Crystal; Space group; Case; Theory; Result
HfZrO4; P-4m2; (001) in-plane biaxial strain of +1%; PBEsol; "strain energy 3.715 meV atom⁻¹; mean in-plane normal stress in the tension-positive convention 5.732 GPa"
WMoO6; -; isolated sheet, under an in-plane biaxial strain of -1.5%; PET-OMat-S (machine-learned potential); "strain energy 6.001 meV atom⁻¹; mean in-plane stress (σ_xx + σ_yy)/2 (negative in compression) -3.667 N/m"
PdNi2; P-3m1; -; PET-OMat-S (machine-learned potential); volume 12.5 Å³/atom
Ti2MoCN2; Imm2; -; PET-OMAD-S (machine-learned potential); formation energy from the elements -1.21 eV/atom